With PBEsol ΔSCF on r2SCAN+rVV10 geometries, we obtain for a surface W atom (bonded to H and 10 W, and to C of the adsorbate; level with the adsorbate-free surface's top heavy atom; one of 4 alike) beside the adsorbed product of the step ZnEt* → Zn* + Et* (earlier: ZnEt2 dissociates at its bond to Et) on bare W(110) surface (areal coverage of 0.88 per square nanometer) (remark: its lab check passed, but had no case like this; the product may have lower forms) a core-level W 4f7/2 binding energy (from the Fermi level, calibrated to one measured line) of 31.23 eV and a core-level W 4f7/2 binding-energy shift (relative to the substrate's own line) of -0.16 eV.